We ran GGA-PBEsol on B2 LaCd and found that its N(E) within ~0.2 eV of E_F is 1.288 states/eV per atom, its average electron speed at the Fermi level is 3.345 10⁵ m/s, its arithmetic mean of the Voigt and Reuss shear moduli is 18.69 GPa, its VRH Young's modulus is 49.93 GPa, its C11 is 59.36 GPa and its C12 is 46.30 GPa.

We ran DFT-LDA on Cd6Se5Te (R3) and found that its computed electronic band gap is 0.43 eV.